DFT results

We ran PBEsol on a single W adatom on Mo(110) with Cr in a quarter of its top layer (remark: the added element's arrangement is assumed) and found that its nearest Cr neighbor distance at the minimum-energy binding site is 2.24 Å, its had at the global-minimum site (zero at the clean surface's outermost atom) is 1.64 Å, its atoms-in-molecules (AIM) charge at the lowest-energy site is -0.21 e and its adatom spin moment magnitude (Hirshfeld) at the preferred adsorption site is 0.00 Bohr magnetons.